## the reaction CO2* → CO* + O* on Al/Ni-terminated NiAl(110)
rev-vdW-DF2 results
remark: not checked against measurements
reaction energy (each species adsorbed separately): -0.61 eV

## cleavage of iodine from surface-bound SiClI3, with SiClI2 and I both staying adsorbed, on CoSi2(111) terminated by silicon
r2SCAN+rVV10//rev-vdW-DF2 results
remark: not checked against measurements
reaction energy (each species adsorbed separately): -1.63 eV

## loss of one H atom from adsorbed CH3C(CH)CH3 to the Ni(111) surface, leaving CH3C(C)CH3* and H*
r2SCAN+rVV10//rev-vdW-DF2 results
remark: not checked against measurements
reaction energy (each species adsorbed separately): -0.32 eV

## reaction cyclo[CH2CH2CHCHCH]* → CpH* + H* on Si-terminated TiSi(210) (axes b < c < a)
optB88-vdW//rev-vdW-DF2 results
remark: not checked against measurements
reaction energy (each species adsorbed separately): 0.23 eV